formula; case; method; remark; result
Zn_Co defect 4.1 Å beneath the Al/Co-terminated (110) surface of CoAl; -; BEEF-vdW on rescaled rev-vdW-DF2 geometries; the same calculation in rev-vdW-DF2 missed its lab check on pure metals; substitution energy ΔE_sub (Zn source: solid Zn, Co sink: bulk ferromagnetic Co) 1.74 eV
Si-terminated NbSi₂(10-12) with one Nb atom 3.3 Å below the surface replaced by S; sulfur relaxes away from the ideal site; RPBE on rescaled rev-vdW-DF2 geometries; "the same calculation in rev-vdW-DF2 missed its lab check on pure metals; metastable, as a structure with a displaced host atom lies lower"; "substitutional formation energy E_f (μ_S from gaseous H₂S minus H₂, μ_Nb from bulk solid Nb) 4.07 eV; solute segregation energy (zero at the corresponding site 4.1 Å deep, negative where this site is more stable) -0.36 eV"
Mo in place of one Nb atom in the top plane of the Nb(110) surface; -; BEEF-vdW on rescaled rev-vdW-DF2 geometries; the same calculation in rev-vdW-DF2 missed its lab check on pure metals; "E_f(Mo_Nb) with respect to solid Mo and Nb 0.08 eV; solute segregation energy (zero at the corresponding site 4.6 Å deep, negative where this site is more stable) 0.34 eV"
I substituting for one Rh atom in the first layer of the Rh(100) surface; iodine relaxes away from the ideal site; rev-vdW-DF2; "this method missed its lab check on pure metals; metastable, as the impurity lies lower away from the site"; "I-for-Rh substitutional energy with μ(I) = E(HI, gas) − ½E(H₂, gas) and μ(Rh) = E(solid Rh) per atom -1.83 eV; solute segregation energy (zero at the corresponding site 3.7 Å deep, negative where this site is more stable) -4.03 eV"